Simulation summary

DFT-r2SCAN gives tetragonal Al8PtSc2 (space group P4/mmm) a Sc 3d partial density of states at the Fermi level per eV per Sc atom of 0.55, a Pt 5d partial density of states at the Fermi level per eV per Pt atom of 0.13 and an Al 3p partial density of states at the Fermi level per eV per Al atom of 0.19. DFT-r2SCAN predicts that orthorhombic In3Zr2Hf3 (space group Pmmm) has a Hf 5d partial density of states at the Fermi level per eV per Hf atom of 0.94, a Zr 4d partial density of states at the Fermi level per eV per Zr atom of 0.99, an In 5s partial density of states at the Fermi level per eV per In atom of 0.028 and an In 5p partial density of states at the Fermi level per eV per In atom of 0.36. DFT-r2SCAN gives C15 ytterbium dialuminide an Yb 5d partial density of states at the Fermi level per eV per Yb atom of 0.56, an Yb 4f partial density of states at the Fermi level per eV per Yb atom of 1.15 and an Al 3p partial density of states at the Fermi level per eV per Al atom of 0.28. DFT-r2SCAN gives YSc2Al (space group P4/mmm) an Y 4d partial density of states at the Fermi level per eV per Y atom of 0.76, a Sc 3d partial density of states at the Fermi level per eV per Sc atom of 0.87 and an Al 3p partial density of states at the Fermi level per eV per Al atom of 0.16. DFT-r2SCAN gives monoclinic NbTa2Se4 (space group C2/m) a Ta 5d partial density of states at the Fermi level per eV per Ta atom of 0.69, a Nb 4d partial density of states at the Fermi level per eV per Nb atom of 0.75 and a Se 4p partial density of states at the Fermi level per eV per Se atom of 0.11. r2SCAN+rVV10 predicts that monoclinic PtRhSb6 (space group C2/m) has a Rh 4d partial density of states at the Fermi level per eV per Rh atom of 0.70, a Pt 5d partial density of states at the Fermi level per eV per Pt atom of 0.49, a Sb 5s partial density of states at the Fermi level per eV per Sb atom of 0.13 and a Sb 5p partial density of states at the Fermi level per eV per Sb atom of 0.32. DFT-r2SCAN predicts that monoclinic Y6C2TeSe3 (space group C2/m) has an Y 4d partial density of states at the Fermi level per eV per Y atom of 0.63, a C 2p partial density of states at the Fermi level per eV per C atom of 0.062, a Te 5s partial density of states at the Fermi level per eV per Te atom of 0.006, a Te 5p partial density of states at the Fermi level per eV per Te atom of 0.083 and a Se 4p partial density of states at the Fermi level per eV per Se atom of 0.055. DFT-r2SCAN predicts that orthorhombic In5Ge (space group Cmmm) has an In 5s partial density of states at the Fermi level per eV per In atom of 0.12, an In 5p partial density of states at the Fermi level per eV per In atom of 0.29, a Ge 4s partial density of states at the Fermi level per eV per Ge atom of 0.067 and a Ge 4p partial density of states at the Fermi level per eV per Ge atom of 0.46. DFT-r2SCAN predicts that CuAg2Zn6 (space group C2/c) has a Cu 3d partial density of states at the Fermi level per eV per Cu atom of 0.055, an Ag 4d partial density of states at the Fermi level per eV per Ag atom of 0.028 and a Zn 3d partial density of states at the Fermi level per eV per Zn atom of 0.004. DFT-r2SCAN predicts that Ba2Pt4ZnGe3 (space group P-4m2) has a Ba 5d partial density of states at the Fermi level per eV per Ba atom of 0.59, a Pt 5d partial density of states at the Fermi level per eV per Pt atom of 0.36, a Zn 3d partial density of states at the Fermi level per eV per Zn atom of 0.011, a Ge 4s partial density of states at the Fermi level per eV per Ge atom of 0.051 and a Ge 4p partial density of states at the Fermi level per eV per Ge atom of 0.69. DFT-r2SCAN predicts that monoclinic Pt4NbHf (space group C2/m) has a Hf 5d partial density of states at the Fermi level per eV per Hf atom of 0.31, a Nb 4d partial density of states at the Fermi level per eV per Nb atom of 0.46 and a Pt 5d partial density of states at the Fermi level per eV per Pt atom of 0.11. DFT-r2SCAN gives orthorhombic RhTi3 (space group Immm) a Ti 3d partial density of states at the Fermi level per eV per Ti atom of 0.85 and a Rh 4d partial density of states at the Fermi level per eV per Rh atom of 0.27. DFT-r2SCAN gives V2Pd8Pt (space group C2/m) a V 3d partial density of states at the Fermi level per eV per V atom of 1.33, a Pd 4d partial density of states at the Fermi level per eV per Pd atom of 0.48 and a Pt 5d partial density of states at the Fermi level per eV per Pt atom of 0.85. DFT-r2SCAN gives monoclinic FeBaN2 (space group C2/c) a Ba 5d partial density of states at the Fermi level per eV per Ba atom of 0.086, a Fe 3d partial density of states at the Fermi level per eV per Fe atom of 0.32 and a N 2p partial density of states at the Fermi level per eV per N atom of 0.26. DFT-r2SCAN predicts that Mg2TiIr2 (space group Cmmm) has a Ti 3d partial density of states at the Fermi level per eV per Ti atom of 0.38 and an Ir 5d partial density of states at the Fermi level per eV per Ir atom of 0.23. DFT-r2SCAN gives ScRh3C (space group Pm-3m) a Sc 3d partial density of states at the Fermi level per eV per Sc atom of 0.004, a Rh 4d partial density of states at the Fermi level per eV per Rh atom of 0.13 and a C 2p partial density of states at the Fermi level per eV per C atom of 0.015.